Simulation summary

compound	theory	remark	Evf of Ta [eV]	energy required to form a Ta self-interstitial [eV]
Ta self-diffusion along the Σ5 (310)[001] symmetric tilt grain boundary in bcc Ta	DFT (r2SCAN)	this method missed its lab check	1.10	0.94